DFT results

## gas-phase dissociative ionization e⁻ + MoO2(Me-amd)2 → MoO(Me-amd)2⁺ + O + 2 e⁻, Me-amd: N,N'-dimethylacetamidinato
r2SCAN-D4//ωB97X-D3(BJ) results
remark: not checked against measurements
0 K thermochemical threshold energy: 10.93 eV